Simulation summary

At the MACE-MPA-0 (machine-learned potential) level, intermetallic Cr$_{9}$Co$_{2}$Ir in Immm shows an isotropic aggregate V$_{S}$ of 3.238 km s⁻¹ and a Debye temperature (elastic) of 470.6 K.